Calculated properties

Task: estimate the AM05 result for Nb$_{2}$TiVS$_{8}$ (space group Cmmm) (remark: doubtful: it includes the strain energy of another functional's geometry).
Answer: enthalpy of formation -0.98 eV per atom

Q: What does LDA give for Hf$_{5}$Ga (space group Cmmm) (remark: doubtful: it includes the strain energy of another functional's geometry)?
A: The enthalpy of formation is -0.14 eV per atom.